Calculated properties

| Formula | Symmetry | System | Functional | Result |
|---|---|---|---|---|
| Pt8Mo2VNb | Fmmm | - | r2SCAN-L | volume 15.4 Å³/atom |
| Ti4CoSn | P4/mcc | (101) surface, 8.0 Å film | HSE06 | work function 3.91 eV |